DFT results

crystal & symmetry & functional & V/N [A^3/atom] \\
\hline
CsTlSnCl$_5$Br & Imm2 & PBEsol & 30.1 \\